First-principles data

crystal  system  theory  remark  XPS chemical shift of C 1s relative to carbon bonded to 3 H and N in gaseous cyclopentadienyl tris(dimethylamino)zirconium [eV]
a-SiO2 with OH coverage of 4.1 nm⁻²  C atom (in C11H24N3Zr; bonded to 3 H and N; C-N 1.47 Å; one of 4 alike) of reacted ZrCp(NMe2)3 (turned into C11H24N3Zr (with H from the slab, on O)), coverage 0.69 per nm²  HSE06 ΔSCF on r2SCAN+rVV10 geometries  not checked against measurements; one small patch, and a learned potential made the glass; the surface is metastable, as it has a lower form; other products may be lower  -0.08